DFT-r2SCAN gives AuBi2Te (R-3m) a formation energy of -0.05 eV/atom. DFT (LDA) gives SnGe2Se2Te (Cmc21) (remark: doubtful: it includes the strain energy of another functional's geometry) a formation energy of -0.16 eV/atom.